DFT results

Q: What does HSE06 give for NbSe2ICl in P-1?
A: The computed least direct gap is 1.95 eV, the computed band gap with spin-orbit coupling is 1.75 eV and the computed least direct gap with spin-orbit coupling is 1.94 eV.

Q: What does HSE06 give for Ti2ON2 in P1?
A: The computed least direct gap is 2.06 eV and the computed band gap with spin-orbit coupling is 2.06 eV.

Task: estimate the HSE06 result for Mg2VO3 in P-3m1.
Answer: computed least direct gap 3.41 eV

Task: estimate the HSE06 result for Na$_{2}$PdSe$_{2}$ in Cmc2$_{1}$.
Answer: computed least direct gap 2.10 eV and computed band gap with spin-orbit coupling 1.54 eV

Task: estimate the HSE06 result for C$_{12}$H$_{8}$CaN$_{2}$O$_{6}$ in P2$_{1}$/c.
Answer: computed least direct gap 3.87 eV and computed band gap with spin-orbit coupling 3.87 eV

Task: estimate the HSE06 result for Rb3FeCl5 in I422.
Answer: computed least direct gap 3.68 eV

Q: What does HSE06 give for neptunium trihydride in Cmc2$_{1}$?
A: The computed least direct gap is 1.34 eV.

Task: estimate the HSE06 result for Sc2VMoO6 in R3.
Answer: computed least direct gap 2.59 eV

Q: What does HSE06 give for BiLiO$_{2}$ in P4/nmm?
A: The computed least direct gap is 1.67 eV, the computed band gap with spin-orbit coupling is 1.39 eV and the computed least direct gap with spin-orbit coupling is 1.39 eV.

Q: What does r²SCAN+U give for F$_{8}$Ni$_{3}$Tl$_{2}$ in C2/m?
A: The computed least direct gap is 4.18 eV and the computed band gap with spin-orbit coupling is 3.82 eV.

Q: What does GW (G0W0@r²SCAN) give for ordered Mg$_{0.5}$Zn$_{0.5}$S in P$\bar{4}$m2?
A: The computed least direct gap is 4.49 eV, the quasiparticle weight at valence top is 0.78, the quasiparticle weight at conduction bottom is 0.82, the computed band gap with spin-orbit coupling is 4.46 eV and the computed least direct gap with spin-orbit coupling is 4.46 eV.

Q: What does r²SCAN+rVV10 give for C$_{17}$H$_{14}$N$_{2}$O in P$\bar{1}$?
A: The computed least direct gap is 3.42 eV.